Computed values

We ran r²SCAN on Zr6Al2P [P-62m] and found that its absorptive part of the interband relative permittivity at 0.5 eV is 43, its absorptive part of the interband relative permittivity at 0.75 eV is 29, its absorptive part of the interband relative permittivity at 1 eV is 37, its absorptive part of the interband relative permittivity at 1.25 eV is 31, its absorptive part of the interband relative permittivity at 1.5 eV is 32 and its absorptive part of the interband relative permittivity at 2 eV is 18.